First-principles data

Within DD-PBE0 on r²SCAN geometries, one excess Ni atom in amorphous Si-rich silicon nitride (SiN) hydrogenated to 13 at.% H (charge +2, Fermi level at mid-gap, mean over cells' lowest sites) (remark: not checked against measurements; the glass is a bond-switching model; the glass settled further in some cells) is found to have an E_sol vs. isolated Ni atom of -0.61 eV. Within r²SCAN+rVV10, the band of the bend of CH bonded to two C and Ru (the 4th highest in wavenumber of 4 such; 5 modes per cell) at the reacting site after the step N-H* + RuCp2 → N-Ru(C5H5)* + CpH on (0001) surface of β-Si3N4 bearing 6.0 NH2 and 6.0 NH per square nanometer (1.5 nm² cell) (remark: the product may have lower forms) is found to have a relative contribution of the named vibration to the band of 76 %. Within DFT-r2SCAN, a Si dangling bond (backed by two Si and one O) with added S near the interface of SiO2 on Si0.75Ge0.25(001) strained to Si (0.8 Å into the Si0.75Ge0.25 from interface 2) (remark: one site in one model; the site was built around H, so may be tight; a lower structure may be missing; the passivant also bonds to other atoms; not checked against measurements) is found to have an E_bind of S (isolated-atom reference, positive = stable against loss of the atom), same charge +1 with and without the atom of 3.34 eV, an E_bind of S (isolated-atom reference, positive = stable against loss of the atom), same charge 0 with and without the atom of 3.22 eV, an E_bind of S (isolated-atom reference, positive = stable against loss of the atom), same charge -1 with and without the atom of 3.95 eV, a binding energy of S in the p-type limit (EF at the Si0.75Ge0.25 VBM, free-atom reference, positive if bound) of 3.34 eV, an Eb vs. free S atom (EF = Ev + Eg/2 in Si0.75Ge0.25, > 0 if bound) of 3.34 eV and a sulfur binding energy referenced to the isolated atom in the n-type limit (Fermi energy at the CBM of Si0.75Ge0.25, positive if favorable) of 3.63 eV. Oxygen-site nitrogen in rutile SnO2 (net spin 1 μB at charge +4 and 2 μB at charge +3, in a metastable form at charge +4) was studied in DFT-HSE06 (remark: it has rearranged away from the named sites; the same atoms are lower as another defect; one charge is never the lowest (negative U); an unsure charge correction), where its mass-weighted displacement ΔQ between charge states +4 and +3 equals 6.48 amu^½ Å and its maximum ionic displacement between the +4 and +3 charge states equals 0.65 angstrom. Within HISS, In-for-As substitution near the interface of HfO2 with In-terminated InAs(001) (8.2 Å into the InAs from interface 1, the upper cation-terminated (001) face of InAs against HfO2, at a site bonded to 4 In) (remark: one site in one model; one charge is only metastable; the same calculation in HSE06 missed its lab check) is found to have a defect transition level (0/-1) above EV of InAs of 0.66 eV and a defect transition level (-1/-2) above EV of InAs of 1.02 eV. Within PBE0-D3(BJ) on r²SCAN+rVV10 geometries, the reaction Si-Si + HCl → Si-Cl + H-Si of one molecule with one Si-Si bond in x = 1.5 composition of a-SiOₓ modeled by Si44O66 (at one 2.38 Å bond picked for a low transition state, with the attacked Si bonded to 3 O and 1 Si, and the leaving Si to 2 O and 2 Si at angles of 108°, 108° and 115° to the bond) (remark: the glass is a bond-switching model) is found to have a calculated supercell bandgap at the Γ point prior to insertion of the molecule of 4.65 eV, a calculated Γ-point electronic gap of the cell in the initial state (molecule in place, not yet reacted) of 4.64 eV and a calculated Eg (supercell, Γ, product state) of 4.62 eV. EtNH2 adsorbed on bare monoclinic HfO2(-111) (coverage 0.76 per nm², intact) was studied in r²SCAN+rVV10, where its substrate deformation energy E_def,sub equals 0.33 eV, its adsorbate distortion energy equals 0.04 eV, its ΔE_int of the deformed adsorbate and slab equals -2.06 eV and its non-local van der Waals contribution to the adsorption energy equals -0.32 eV. interstitial H in amorphous In-Nb oxide (In:Nb = 5:1) (mean over sites) was studied in DFT-r2SCAN (remark: a learned potential made the glass; not checked against measurements; the RPA puts such levels lower in energy; single trapped electrons weren't searched, and may be lower in hybrids), where its (+1/-1) CTL below the CBM (hydridic H only at charge -1) equals -0.94 eV. Within r²SCAN+rVV10, a C atom (in CH2; bonded to 2 H, and to 2 Al of the surface) of the adsorbed product of the step Me* → CH2* + H* (earlier: Me is adsorbed alone) on bare Al(111) (coverage 0.91 per nm²) (remark: the product may have lower forms) is found to have a d_C-H of 1.10 angstrom, a shortest C–Al bond length to the surface of 1.99 angstrom, a maximum bond length r_max(C–Al_surf) of 2.00 angstrom and a perpendicular height above the outermost heavy atom of the adsorbate-free substrate of 1.5 angstrom. the O-site F dopant in a-Ga2O3 (at an O site originally bonded to Ga at 1.86 Å, Ga at 1.86 Å, Ga at 1.91 Å) was studied in HSE06 (relaxed in HSE06) (remark: a learned potential made the glass; not checked against measurements; one site in one model), where its Fermi level, counted upwards from the conduction band minimum, at which the ion takes two electrons and parts into a neutral O vacancy and a distant ion (charge +1) equals -0.33 eV. Within harmonic transition-state theory on RPBE//rev-vdW-DF2, the dissociation step *cyclo[CH(SiCl)CHCHCHCH] → *C5H5 + *SiCl on HfSi(210) (Si-terminated, axes b < c < a) (remark: the saddle has no imaginary mode on a rigid slab) is found to have a log10 kf(200 °C) in s⁻¹ of 4.8, a log10 kf(300 °C) in s⁻¹ of 6.1, a log10 kf(400 °C) in s⁻¹ of 7.0 and a log10 of the backward rate constant in site⁻¹ s⁻¹ at 300 °C and unit coverages of 4.3. The band of the O-H stretch of OH bonded to Hf (the highest in wavenumber of 3 such; one mode per cell) at the reacting site before the step Hf-O-H* + TiCl4 → Hf-O-TiCl3* + HCl (earlier: HfCl4 binds at O-H and loses Cl as HCl, then H2O replaces the grafted group's Cl with OH, releasing HCl (three times)) on (101) surface of α-cristobalite SiO2 with 4.9 Q³ silanols/nm² (1.6 nm² cell) was studied in DFT-PBEsol (remark: not checked against measurements), where its IIR per cell (E ⊥ surface) equals 110 km/mol.